Simulation summary

PBEsol gives BaS (P63/mmc) (+2.4% uniaxial strain along [1-100]) a calculated smallest direct gap of 2.257 eV. When unstrained BaS (phase not stated) is measured, the smallest direct gap is 3.94 eV (2 K, at X).

r2SCAN predicts that a sheet of Hf2TiSe6 has a calculated smallest direct gap of 0.819 eV.

GW (G0W0 from PBE) gives lithium oxide chloride (No. 221) (+1.5% (111) biaxial strain) a calculated smallest direct gap of 7.118 eV.

HSE06+D3(BJ) predicts that CuAsBr4 (No. 12) (pressure: 1.5 GPa) has a calculated smallest direct gap of 1.540 eV.